First-principles data

GGA-PBE predicts that a neutral Ga monovacancy in hexagonal gallium nitride (36-atom cell) has a total spin moment ms of the cell of 2.998 Bohr magnetons and a maximum site-projected spin moment of 0.238 Bohr magnetons.